Simulation summary

Zn_3/ZnO(101̄0) (wurtzite, bare surface), most stable horizontal arrangement | r2SCAN+rVV10 (remark: the flat form isn't level) | shortest Zn-Zn internuclear distance in the cluster: 2.50 angstrom | minimum distance to surface O atoms: 1.94 angstrom | Σq_Bader over the cluster atoms: 0.77 e | total Hirshfeld spin moment of the cluster: 0.0 μ_B | E_adh (vs. isolated cluster at its as-adsorbed geometry, positive if bound): 2.99 eV